Calculated properties

When Hf6C5 (space group R-3m) is calculated with HSE06, the average DOS within approximately ±0.4 eV of the Fermi level is 0.347 states/eV per atom.

We ran PBEsol+DMFT on a substitutional hafnium impurity at the barium site (4-fold site) in palmierite-type Ba3Nb2O8 (space group R-3m) (1 out of 6) and found that its largest local d moment surviving at long times in the paramagnet is 1.674 μ_B and its largest equal-time local magnetic moment of any d shell is 2.029 μ_B.

When the (010) surface of Y3CoTe (space group P21/m) (9.7 Å film) is calculated with OFR2, the average DOS within approximately ±0.2 eV of the Fermi level is 0.918 states/eV per atom.

When a (110) film of Sc4RhGa3 (about 9 Å thick, with In for the outermost Ga) is calculated with HSE12s, the calculated bandgap is 0.0 eV.

When a (100) slab of BaPtAuBiSb (space group P21/m) (slab thickness = 9.8 Å) is calculated with HSE06, the average DOS within approximately ±0.2 eV of the Fermi level is 0.326 states/eV per atom.

When a (10-10) slab of Ta3V3Rh2 (space group R32) (slab thickness = 8.0 Å) is calculated with PBEsol, the electron work function is 4.2 eV.

When NaBaSrO6At (space group F-43m) is calculated with PET-MAD-S 1.6+D3(BJ) (machine-learned potential), the shear modulus (VRH average) is 59.40 GPa, the VRH Young's modulus is 145.8 GPa, the highest zone-center phonon frequency of the computed cell is 704.3 cm-1, the Poisson's ratio νH in the Hill approximation is 0.227, the aggregate compressional wave velocity VP is 5.167 km s⁻¹ and the transverse sound velocity vt of the polycrystalline aggregate is 3.070 km s⁻¹.

We ran HSE06 on TaNb2MoW12 (space group Fmmm) (remark: doubtful: it includes the strain energy of another functional's geometry) and found that its formation energy from the elements is -0.1 eV atom⁻¹.

We ran r²SCAN+rVV10 on a (11-20) slab of RbMnVCl6 (space group P312) (slab thickness = 12.6 Å) and found that its maximum local spin moment is 4.549 μ_B.

When a substitutional zirconium impurity at the hafnium site in HfNi2Si2 (space group P4/nmm) (1 out of 8) is calculated with MS-PBEl, the average DOS within approximately ±0.4 eV of the Fermi level is 0.446 states/eV per atom.

When a neutral Al-on-Ta antisite in Hf4Ta2Al3C3 (space group C2/c) (24-atom cell, from the pure elements) is calculated with SevenNet-0 (machine-learned potential), the E_f is 1.5 eV.

When LaCrF6 (space group Fm-3m) is calculated with r2SCAN, the net magnetization is 0.4 Bohr magnetons per atom.

We ran HISS on AgCu8In3 (space group P3m1) and found that its average DOS within approximately ±0.4 eV of the Fermi level is 0.231 states/eV per atom.

When a (11-20) slab of InGa4AsSb4 (space group R3m) (slab thickness = 6.5 Å) is calculated with BEEF-vdW (remark: doubtful: it includes the strain energy of another functional's geometry), the surface energy γ is 0.4 J/m^2.

When a neutral vacancy on the sodium sublattice (6-fold site) in Fr2Na3Br5 (space group C2/m) (periodic cell with 30 atoms) is calculated with LDA, the total magnetization of the cell is 0.921 μ_B and the maximum local spin moment is 0.116 μ_B.

We ran CHGNet 0.3.0 (machine-learned potential) on a (100) slab of Ti2VO6 (space group Pnnm) (slab thickness = 9.3 Å) and found that its surface energy γ is 0.5 J/m^2.

We ran r2SCAN on a neutral vacancy on the silicon sublattice (next to 1 Ge, 4 Mo, 4 Si and 1 W) in WMoGeSi3 (space group P4/mmm) (periodic cell with 48 atoms) and found that its mean outward NN displacement Δr around the defect is -0.019 Å and its maximum change in position of a host atom is 0.163 Å.

We ran PBEsol on a (100) film of Sc2AlN3 (about 11 Å thick ({211} on the underlying cubic axes), with Ga for the outermost Sc) and found that its mean nearest-neighbour (NN) spacing is 1.995 Å, its vertical distance between the top and bottom atoms is 9.180 Å and its distance from a substituted site to the nearest host atom in the film is 1.914 Å.

We ran LDA on a neutral Cl vacancy (next to 3 Cd) in a sheet of MgCd2Cl6 (27-atom cell) (remark: doubtful) and found that its electron affinity is 5.4 eV.

We ran HSE06 on neutral interstitial potassium in KGaCr2O8 (space group C2/m) (periodic cell with 36 atoms) (remark: doubtful: differences from other cells or methods may come from unequal k-meshes, smearings or other settings) and found that its maximum local spin moment is 0.695 μ_B.

When a substitutional silicon impurity at the tin site in Sr3Sn2O7 (space group Cmcm) (12.5% Si doping) is calculated with DD-r²SCANH, the calculated largest gap near EF is 5.350 eV and the calculated highest occupied to lowest unoccupied eigenvalue gap is 5.350 eV.

When AlSiCN (space group P3m1) is calculated with PBE0, the V/N is 10 Å³/atom.

We ran BEEF-vdW on Au substituting for Pt (6-fold site) in PuPt5 (space group F-43m) (1 in 20) (remark: not the ground state) and found that its average DOS within approximately ±0.4 eV of the Fermi level is 1.535 states/eV per atom, its electron spin polarization in an energy window around EF is 55.82 % and its maximum local spin moment is 4.742 μ_B.

When In (space group Im-3m) is calculated with r2SCAN, the a is 3.766 Å.

We ran LDA on Mo5B2P (space group Fmmm) and found that its average DOS within approximately ±0.4 eV of the Fermi level is 0.655 states/eV per atom.

We ran HISS on a (110) slab of Ru5Pt4 (space group I4/mmm) (slab thickness = 11.5 Å) and found that its electron work function is 5.0 eV.

When Zn substituting for In in InSn (space group Pmmn) (12.5% Zn) is calculated with PBEsol (remark: doubtful: the k-mesh, or the interpolation on it, may be too coarse), the a is 3.622 Å, the unit-cell edge length b is 4.281 Å and the c-axis lattice parameter is 6.577 Å.

We ran MACE-MPA-0 (machine-learned potential) on a substitutional silver impurity at the titanium site in TiMo4 (space group R-3m) (1 out of 7) and found that its ΔE_sub is 2.3 eV.

When the (11-20) surface of BaCuSi (space group P-6m2) (8.2 Å film) is calculated with r²SCAN+SOC, the average DOS within approximately ±0.2 eV of the Fermi level is 0.730 states/eV per atom.

We ran HSEsol on a (110) slab of AgZn4 (space group C2/m) (slab thickness = 10.5 Å) (remark: doubtful: it includes the strain energy of another functional's geometry) and found that its surface energy γ is 0.9 J/m^2.

When a sheet of AgSbGa2S5 (space group P3m1) (1-layer-thick film) is calculated with LDA (remark: doubtful), the electron work function is 4.3 eV.

We ran PBEsol on Nb2TiVO8 (space group Imm2) and found that its formation energy from the elements is -2.7 eV atom⁻¹.